With hybrid DFT (HSE06), we obtain for a Sn-for-P substitution in cubic GaP (charge +1, spin 1, about C3v symmetry, nucleus: Ga with 3 P at 2.32 to 2.34 Å and 1 Sn at 2.64 Å, 2.64 Å from the atom with the most spin, mean of 3 alike) (remark: the ground state is unsure; the isotropic part lacks core polarization) a gallium-69 hyperfine parameter along the principal axis of weakest coupling of -25.2 MHz, a ⁶⁹Ga principal hyperfine coupling constant (second largest in magnitude) of -25.4 MHz and a gallium-69 hyperfine parameter along the principal axis of strongest coupling of 45.7 MHz.
Calculations on N on As's site next to Si on Ga's site in zinc-blende GaAs (F-43m) (charge 0, spin 1/2, about Cs symmetry, nucleus: Ga with 1 N at 2.16 Å and 3 As at 2.50 to 2.51 Å, 3.34 Å from the atom with the most spin, mean of 2 alike) with hybrid DFT (HSE06) (remark: this charge is never the stable one; probably depends on the cell's size; the isotropic part lacks core polarization) yield a gallium-69 hyperfine parameter along the principal axis of weakest coupling of 574 MHz, a ⁶⁹Ga principal hyperfine coupling constant (second largest in magnitude) of 575 MHz and a gallium-69 hyperfine parameter along the principal axis of strongest coupling of 596 MHz.
Calculations on Al on Ga's site next to Ca on Ga's site in wurtzite GaN (P63mc) (charge +1, spin 1, about C1 symmetry, nucleus: Ga with 4 N at 1.92 to 1.96 Å, 4.05 Å from the atom with the most spin) with hybrid DFT (HSE06) (remark: the isotropic part lacks core polarization) yield a gallium-69 hyperfine parameter along the principal axis of weakest coupling of -49.2 MHz, a ⁶⁹Ga principal hyperfine coupling constant (second largest in magnitude) of -51.5 MHz and a gallium-69 hyperfine parameter along the principal axis of strongest coupling of -52.5 MHz.